When Cd2Hg2ZnS5 (I-4m2) is calculated with DFT (PBEsol), the m_e* is 0.06 mₑ.
When Cu₂MgSiS₂Se₂ (Fmm2, No. 42) is calculated with DFT (PBEsol), the m_e* is 0.18 mₑ.
When BiSc₂SbSe₆ (Cm, No. 8) is calculated with DFT-LDA (remark: doubtful), the m_e* is 0.76 mₑ.
We ran hybrid DFT (HSE06) on a two-dimensional (2D) nanosheet of TlCaBr₃ (P2₁/m, No. 11) (2L) (remark: doubtful) and found that its m_e* is 0.84 mₑ.
When a two-dimensional (2D) nanosheet of GaHgTeI (P3m1, No. 156) (1 ML) is calculated with HSE06+D3, the m_e* is 0.14 mₑ.
When a two-dimensional (2D) nanosheet of VMg₂Br₆ (C2/m, No. 12) (1 ML) is calculated with rev-vdW-DF2 (remark: doubtful: differences from other cells or methods may come from unequal k-meshes, smearings or other settings), the m_e* is 1.72 mₑ.
When a two-dimensional (2D) nanosheet of Mg₂SeI₂ (R3̄m, No. 166) (2L) is calculated with optB88-vdW, the m_e* is 0.32 mₑ.
We ran HSE06+D3 on Ga2TeS (P-3m1) and found that its m_e* is 0.21 mₑ.
When ZrCu₂S₃ (C2/m, No. 12) is calculated with DFT (r2SCAN), the m_e* is 0.83 mₑ.
We ran r2SCAN+D3(BJ) on Hg₂Cd₃Te₅ (Imm2, No. 44) and found that its m_e* is 0.04 mₑ.
When RhAuO₂ (P6₃/mmc, No. 194) is calculated with DFT (r2SCAN), the m_e* is 0.55 mₑ.
When Al₄HgSb₄Te (Cm, No. 8) is calculated with DFT (r2SCAN), the m_e* is 0.10 mₑ.
When Al2TeSeS3 (Cm) is calculated with rev-vdW-DF2, the m_e* is 0.24 mₑ.
We ran DFT (PBEsol) on PbSn2Se2Te (P3m1) and found that its m_e* is 0.17 mₑ.
When CdYCsBr₆ (P312, No. 149) is calculated with DFT (PBEsol), the m_e* is 0.61 mₑ.
We ran DFT-LDA on Zn₂Ag₂TeO₆ (C2/m, No. 12) and found that its m_e* is 0.48 mₑ.
We ran r2SCAN+D3(BJ) on a two-dimensional (2D) nanosheet of SnKFI₂ (P2₁/m, No. 11) (2L) (remark: doubtful) and found that its m_e* is 0.55 mₑ.
When Cs₂As₂P (Fmmm, No. 69) is calculated with PBEsol+D3(BJ), the m_e* is 0.50 mₑ.
We ran r2SCAN+SOC on Ba₄SbBr₅ (C2/m, No. 12) and found that its m_e* is 0.78 mₑ.
When Ga₄BNP₄ (Cm, No. 8) is calculated with DFT (PBEsol), the m_e* is 0.32 mₑ.
When PtZrSSe₃ (Cm, No. 8) is calculated with HSE06+D3, the m_e* is 0.43 mₑ.
We ran DFT (PBEsol) on K₂IBr₃ (C2/m, No. 12) and found that its m_e* is 0.72 mₑ.
We ran DFT (PBEsol) on HgMnK₂Cl₆ (P1̄, No. 2) (remark: not the ground state; doubtful: the gap is so narrow that the bands may be inverted) and found that its m_e* is 0.47 mₑ.
We ran DFT (r2SCAN) on Pb₆S₂TeSe₃ (C2, No. 5) (remark: doubtful) and found that its m_e* is 0.16 mₑ.
We ran r2SCAN+rVV10 on a sheet of H3OBr (R3m) (3 layers) and found that its m_e* is 0.46 mₑ.
When K₂SeSO₈ (P1, No. 1) is calculated with vdW-DF-cx, the m_e* is 2.28 mₑ.
We ran mBEEF on γ-H4NBr (P4/nmm) and found that its m_e* is 0.37 mₑ.
We ran DFT-LDA on a two-dimensional (2D) nanosheet of PbAt₂ (R3̄m, No. 166) (1 ML) and found that its m_e* is 0.19 mₑ.
When SnSi5N8 (F-43m) is calculated with SOGGA, the m_e* is 0.46 mₑ.
We ran HSE06+D3 on a two-dimensional (2D) nanosheet of Bi₂MgTe₄ (R3̄m, No. 166) (1 ML) and found that its m_e* is 0.11 mₑ.
When In3GaTeSe2S (P2/m) is calculated with r2SCAN+D3(BJ), the m_e* is 0.15 mₑ.
When Rb₃CsSe₁₂ (P1, No. 1) is calculated with DFT (PBEsol) (remark: doubtful: it relaxed to a cell whose proportions differ from the given one's by over 8%), the m_e* is 0.73 mₑ.